r²SCAN + T-matrix and Boltzmann transport run on 3C-SiC in F-43m, point defect Mo(C), off-centre Mo configuration, q = +2, n_def = 1 × 10^20 cm^-3, phonon–electron scattering omitted (remark: this method missed its lab check on dopants that give free carriers; the defect's scattering is probably a little low) finished: average inverse relaxation time for phonon-defect scattering at 2 THz (force-constant change ΔK only) = 0.42 ns⁻¹, average inverse relaxation time for phonon-defect scattering at 3 THz (force-constant change ΔK only) = 2.9 ns⁻¹, average inverse relaxation time for phonon-defect scattering at 4 THz (force-constant change ΔK only) = 19 ns⁻¹, average inverse relaxation time for phonon-defect scattering at 6 THz (force-constant change ΔK only) = 180 ns⁻¹, average inverse relaxation time for phonon-defect scattering at 8 THz (force-constant change ΔK only) = 160 ns⁻¹, average inverse relaxation time for phonon-defect scattering at 12 THz (force-constant change ΔK only) = 130 ns⁻¹